wurtzite gallium(III) nitride, interstitial rhodium (Rh_{i}), charge +1, spin 1, about C3v symmetry, nucleus: Ga with 4 N at 1.84 to 2.13 Å and 1 Rh at 2.30 Å, 2.3 Å from the atom with the most spin, mean of 3 alike / hybrid DFT (HSE06) (remark: the isotropic part lacks core polarization) / smallest-magnitude principal value of the ⁶⁹Ga hyperfine tensor -35.4 MHz / ⁶⁹Ga A-tensor eigenvalue of intermediate magnitude -39.5 MHz / gallium-69 hyperfine parameter along the principal axis of strongest coupling -39.7 MHz